DFT results

When the vacancy-O pair (V_In–O_P) in zinc-blende InP (Q = -1, S = 1/2, point group ~Cs) is calculated with r2SCAN on HSE06 geometries, the net spin on all the In atoms is 0.03 electrons, the net spin on all the O atoms is 0.00 electrons and the net spin on all the P atoms is 0.97 electrons.
We ran DFT (r2SCAN) on a vacancy of Y in cubic Y2O3 [Ia-3] (on the Y site with 6 O neighbours at a mean 2.28 Å, net spin 3 μB at charge +2 and 2 μB at charge +1) (remark: the spin is unsure; one charge would lose its carrier to a band; the host also self-traps holes; from an extrapolated curve; such barriers missed their lab check, and real ones can be far lower) and found that its classical capture barrier from the configuration-coordinate curves (hole capture at charge +1) is 0.19 eV and its Marcus capture barrier (hole capture at charge +1) is 0.20 eV.
We ran hybrid DFT (HSE06) on N on O's site next to S on O's site in monoclinic HfO2 [P21/c] (charge 0, spin 1/2, on the O site with 4 Hf at a mean 2.20 Å and the O site with 3 Hf at a mean 2.08 Å, about C1 symmetry, nucleus: S with 5 Hf at 2.43 to 3.07 Å, 1 N at 2.49 Å and 3 O at 2.62 to 2.72 Å, part of the defect, 2.49 Å from the atom with the most spin) (remark: this charge is never the stable one; the isotropic part lacks core polarization) and found that its principal ³³S hyperfine value (smallest in size) is 25.4 MHz, its principal ³³S hyperfine value (middle in size) is 26.4 MHz and its principal ³³S hyperfine value (largest in size) is 149 MHz.
We ran HSE06 (relaxed in HSE06) on oxygen interstitial defect in amorphous In-Ga-Zn oxide of metal composition In:Ga:Zn = 3:1:1 (remark: a learned potential made the glass; not checked against measurements; it may sooner change its charge at most sites; a lower hop is often missed) and found that its standard deviation over sites of the lowest single-hop barrier (charge -2, the spare oxide ion moves on) is 0.36 eV and its standard deviation over sites of the lowest single-hop barrier (charge 0, the O-O bond passes to another pair of O) is 0.23 eV.